Calculations on FePS (space group P2_1/c, no. 14) (temperature: 300) with r²SCAN yield a r2SCAN Boltzmann-transport lattice thermal conductivity κ_l along the best-conducting direction at 300 K of 56.44 W m⁻¹ K⁻¹, a κ_lat along the lowest-conductivity axis (T = 300 K, r²SCAN) of 48.07 W m⁻¹ K⁻¹, a κ_L,max/κ_L,min (r2SCAN, 300 K) of 1.2, a Tr(κ_L)/3 of the isotopically pure material at 300 K (BTE, r2SCAN functional) of 56.91 W m⁻¹ K⁻¹, a r2SCAN average phonon linewidth-to-frequency ratio at 300 K of 0.1 % and a four-phonon contribution to the total scattering rate of heat-carrying phonons at 300 K (BTE, r2SCAN) of 4 %.